DFT results

1. ordered Hf₀.₅Zr₀.₅O₂ (space group P2₁), Ca_Zr center, ordered phase of the alloy: DFT (r2SCAN) Bader charge on Ca for defect charge state q = 0 1.56 e, Bader charge on Ca for defect charge state q = -2 1.58 e